Calculated properties

We ran DFT (r2SCAN) on an O atom (bonded to 2 In and 1 Zn; 3.20 Å from the defect) at an O vacancy (charge 0; the missing O was bonded to 1 In and 2 Ga; nearest metals Ga at 1.7 Å, In at 1.9 Å, Ga at 2.4 Å, In at 3.3 Å and Ga at 3.4 Å) in non-crystalline InGaZnO4 formed by cooling at 3 kelvin per picosecond (remark: not checked against measurements; a learned potential made the glass; with the core hole its sign may differ) and found that its initial-state contribution to the O 1s binding energy shift from the average over O atoms in the defect-free film is -0.46 eV and its initial-state O 1s core-level binding energy shift relative to the same atom in the defect-free structure is 0.11 eV.